hydroxylated α-cristobalite SiO2(101) with 4.9 single silanols per nm², reaction O-H* + SiMe3(OMe) + MeNH2 → O-SiMe3* + MeOH + MeNH2 (first ligand exchange), periodic surface cell, 1.63 nm²; HSE06-D3(BJ)//r²SCAN+rVV10 (remark: not checked against measurements); co-adsorption energy of both molecules before reaction (negative if bound): -1.72 eV; reaction energy (from the separated reactants to the separated products): -0.38 eV; reaction energy (from the separated reactants to the separated products, at the best site found): -0.59 eV; reaction energy (from the separated reactants to the adsorbed products, before desorption): -1.64 eV; desorption energy of both gaseous products: 1.26 eV